{"compound": "3R-MoS2", "space_group": "R3m", "system": "+3% shear strain between [1-100] and [0001]", "measured": "MoS2 (P63/mmc): electron mass = 0.85 m_e (approximate, electron-doped surface layer, density of order 1e13 cm-2, ARPES)", "method": "rev-vdW-DF2", "remark": "doubtful", "mean electron mass [m_e]": 0.65}
{"compound": "InGe3O6H3", "space_group": "R3m", "method": "mBJ", "mean electron mass [m_e]": 1.27}
{"compound": "I6Pb5Te2", "space_group": "C2/m", "method": "r2SCAN+rVV10", "mean electron mass [m_e]": 0.47}
{"compound": "ZnAs2Te", "space_group": "R3m", "system": "+0.5% biaxial strain in the (0001) plane", "method": "HSE06+D3", "remark": "doubtful", "mean electron mass [m_e]": 0.23}
{"compound": "PdSe3Si", "space_group": "C2/m", "system": "uniaxially strained by +2% along [100]", "method": "rev-vdW-DF2", "mean electron mass [m_e]": 0.32}
{"compound": "As4GeS8", "space_group": "F-43m", "method": "LDA", "mean electron mass [m_e]": 0.31}
{"compound": "SiGeC2", "space_group": "P3m1", "system": "at 8 GPa", "method": "HSE06", "remark": "doubtful: the result may have an error that comes from the set-up or the analysis", "mean electron mass [m_e]": 0.41}
{"compound": "AsCoO4", "space_group": "P2/m", "method": "r²SCAN", "mean electron mass [m_e]": 1.07}
{"compound": "CCl2Lu2", "space_group": "P-3m1", "system": "lattice parameters set to Sc2CCl2 values", "method": "HISS", "mean electron mass [m_e]": 0.39}
{"compound": "LuO4Sb", "space_group": "I41/amd", "method": "MS-PBEl", "mean electron mass [m_e]": 0.34}
{"compound": "C14H4Br6N4", "space_group": "P-1", "method": "optPBE-vdW", "remark": "doubtful", "mean electron mass [m_e]": 4.85}
{"compound": "AgBC4N4", "space_group": "P-43m", "system": "uniaxially strained by -1.6% along [001]", "method": "PBEsol", "mean electron mass [m_e]": 2.78}
{"compound": "Ca5Ni2S12Sr3", "space_group": "R32", "method": "r²SCAN", "mean electron mass [m_e]": 0.55}
{"compound": "O1-NiO2", "space_group": "P-3m1", "system": "uniaxially strained by -1.5% along [0001]", "method": "rVV10", "remark": "doubtful: it relaxed to a cell whose proportions differ from the given one's by over 8%", "mean electron mass [m_e]": 0.72}
{"compound": "Cl6Ge2Pb", "space_group": "C2/m", "method": "PBEsol", "mean electron mass [m_e]": 0.50}
{"compound": "fergusonite LuNbO4", "space_group": "C2/c", "system": "+2% uniaxial strain along [010], other dimensions held", "method": "HSE06", "remark": "doubtful", "mean electron mass [m_e]": 1.36}
{"compound": "P4S9", "space_group": "P21/c", "system": "uniaxial strain ∥ [100]: +2%, transverse dimensions constant", "method": "rVV10", "remark": "doubtful", "mean electron mass [m_e]": 1.67}
{"compound": "Ce2HfO6", "space_group": "P-3m1", "system": "uniaxially strained by -3% along [0001]", "method": "r²SCAN", "remark": "doubtful", "mean electron mass [m_e]": 4.16}
{"compound": "SrAl2ZrO6", "space_group": "P4/mmm", "method": "PBEsol", "mean electron mass [m_e]": 0.60}
{"compound": "Al8Sb7As", "space_group": "Fmm2", "method": "r2SCAN+D3(BJ)", "remark": "doubtful", "mean electron mass [m_e]": 0.29}
{"compound": "BiS3Sc", "space_group": "R3c", "method": "r2SCAN+rVV10", "mean electron mass [m_e]": 0.75}
{"compound": "MgS2Te2Zn3", "space_group": "R3m", "method": "r²SCAN", "mean electron mass [m_e]": 0.18}
{"compound": "C3H6O", "space_group": "P21/c", "system": "under 1.5 GPa pressure", "method": "r2SCAN+D3(BJ)", "remark": "doubtful", "mean electron mass [m_e]": 2.91}
{"compound": "C14H10N4O4", "space_group": "P-1", "system": "uniaxially strained by -1.6% along [100]", "method": "rVV10", "mean electron mass [m_e]": 3.49}
{"compound": "In4O9Pb3", "space_group": "R32", "method": "LAK", "mean electron mass [m_e]": 0.60}
{"compound": "BaSe2Te", "space_group": "P-421m", "method": "PBEsol", "remark": "doubtful", "mean electron mass [m_e]": 0.32}
{"compound": "AuBr3FFe", "space_group": "P1", "method": "r2SCAN+D3(BJ)", "remark": "doubtful", "mean electron mass [m_e]": 6.15}
{"compound": "Cl7FeTe", "space_group": "P1", "system": "under 2 GPa pressure", "method": "LDA", "remark": "doubtful", "mean electron mass [m_e]": 5.82}
{"compound": "Mg2V2O7", "space_group": "P-1", "system": "-1% uniaxial strain along [010]", "method": "HISS", "remark": "doubtful: the cell isn't fully relaxed", "mean electron mass [m_e]": 4.85}
{"compound": "CaO2", "space_group": "Pna21", "method": "PBEsol", "remark": "doubtful", "mean electron mass [m_e]": 1.94}
{"compound": "Mg2SnSiN4", "space_group": "I-42m", "method": "PBEsol", "mean electron mass [m_e]": 0.23}
{"compound": "Br6NaV", "space_group": "F-43m", "method": "r²SCAN", "remark": "doubtful", "mean electron mass [m_e]": 1.15}